Calculated properties

We ran r2SCAN meta-GGA on Sc$_2$Co$_2$Pb (#127) and found that its formation energy per atom is -0.26 eV per atom.

When ThRhP (#164) is calculated with r2SCAN meta-GGA, the formation energy per atom is -1.45 eV per atom.

We ran r2SCAN meta-GGA on Na3MgNi4O8 (C2/m) and found that its formation energy per atom is -1.54 eV per atom.

We ran HSEsol on CuPS$_3$ (#12) and found that its formation energy per atom is -0.28 eV per atom.